Calculated properties

r²SCAN gives CaNi₂Ge₂ (space group I4/mmm) a formation enthalpy of -0.6 eV atom⁻¹.
r²SCAN gives LiCa₃SbO₆ (space group R3̄c) a formation enthalpy of -2.7 eV atom⁻¹.
r2SCAN+rVV10 gives KB₂F₇ (space group C2) a formation enthalpy of -3.1 eV atom⁻¹.
r2SCAN+D4 gives Hg₂BO₃ (space group P1̄) a formation enthalpy of -1.2 eV atom⁻¹.
PBE predicts that LuPdPb (space group P6̄2m) has a formation enthalpy of -0.6 eV atom⁻¹.
r²SCAN gives WNiSi (space group Cmcm) a formation enthalpy of -0.4 eV atom⁻¹.
r²SCAN predicts that Rh₅CdZnIn₃₇ (space group P4) has a formation enthalpy of -0.2 eV atom⁻¹.
r2SCAN+rVV10 gives hexagonal antiperovskite NaBa₃N a formation enthalpy of -0.4 eV atom⁻¹.